Calculated properties

Calculations on BiCuMo2O8 (space group P1, triclinic) with DFT-r2SCAN yield a dNN(Mo–O) of 1.76 angstrom, a dNN(Cu–O) of 1.84 angstrom and a dNN(Bi–O) of 2.31 angstrom.